First-principles data

r²SCAN+rVV10 run on Ni7Fe in Fm-3m, no. 225, on the lattice of FePd7 finished: magnetization M = 1.1 μB/atom
PET-OMAD-S (machine-learned potential) run on ScLa2Y in P4/mmm (remark: doubtful: it relaxed to a cell whose proportions differ from the given one's by over 8%) finished: volume per atom = 31 A^3/atom